MACE-MPA-0 (machine-learned potential) gives LiInTe2 (space group P-3m1) (remark: without LO-TO splitting) a highest optical phonon frequency at Γ of 184 cm⁻¹.
DFT-PBEsol predicts that spinel cadmium aluminate (remark: without LO-TO splitting) has a highest optical phonon frequency at Γ of 760 cm⁻¹.
DFT-PBEsol predicts that CsCl-type AlPd (+1.12% shear strain between [110] and [001]) (remark: without LO-TO splitting) has a highest optical phonon frequency at Γ of 245 cm⁻¹.
DFT-PBEsol predicts that CaYAsS (space group R3m) (remark: without LO-TO splitting) has a highest optical phonon frequency at Γ of 237 cm⁻¹.